DFT results

- C at the Σ13 (510)[001] symmetric tilt grain boundary in fcc Cu, interstitial, 1.02 solute atoms per nm²: DFT (r2SCAN) shortest C-Cu distance 1.95 Å, Bader charge of the C solute -1.04 e, expansion normal to the boundary, relative to the clean one 0.03 Å